Mo3NS5Se6Ta3, 2D sheet, long dopant–dopant distance | r²SCAN+SOC (remark: doubtful: it includes the strain energy of another functional's geometry) | interaction energy of the pair (negative for attraction) -0.198 eV
C4Nb7Ta (Cm, No. 8), closely spaced dopants | r²SCAN+SOC (remark: doubtful: it includes the strain energy of another functional's geometry) | interaction energy of the pair (negative for attraction) -0.078 eV
Ta8VN9 (R3m), close pair | SG4 (remark: doubtful: it includes the strain energy of another functional's geometry) | interaction energy of the pair (negative for attraction) 0.063 eV
InN7Sc6SiY (P-1, No. 2), middle pair | PET-OMat-S (machine-learned potential) | interaction energy of the pair (negative for attraction) -0.607 eV
BaAl4SeS6 (P1), middle pair | SevenNet-0 (machine-learned potential) | interaction energy of the pair (negative for attraction) -0.002 eV
Ir6Cu6Al11Ga (Cm), far pair | SOGGA (remark: doubtful: it includes the strain energy of another functional's geometry) | interaction energy of the pair (negative for attraction) 0.008 eV
As10B23Hg2P10Sb5 (P1, No. 1), middle pair | LDA (remark: doubtful: it includes the strain energy of another functional's geometry) | interaction energy of the pair (negative for attraction) -0.762 eV
FeRu8Sc6Sn3 (Cm, No. 8), closely spaced dopants | r²SCAN+rVV10 (remark: doubtful: it includes the strain energy of another functional's geometry) | interaction energy of the pair (negative for attraction) 0.136 eV
Mg3Pb12S10Se3Te2 (P1, No. 1), long dopant–dopant distance | PBEsol | interaction energy of the pair (negative for attraction) -0.038 eV
Ag8PdZnAl2 (I4mm), far pair | PET-OMAD-S (machine-learned potential) | interaction energy of the pair (negative for attraction) 0.227 eV
Nb2Pt2S7Br (Cm), close pair | rev-vdW-DF2 | interaction energy of the pair (negative for attraction) 0.895 eV
Ta6GeSe11 (P31m), middle pair | LDA (remark: doubtful: it includes the strain energy of another functional's geometry) | interaction energy of the pair (negative for attraction) -0.479 eV